Simulation summary

Within r²SCAN, Sc₂ZrNiCu₂AlGa₂ (Amm2) is found to have an electronic density of states near the Fermi level (within about 0.4 eV) of 0.625 states/eV per atom.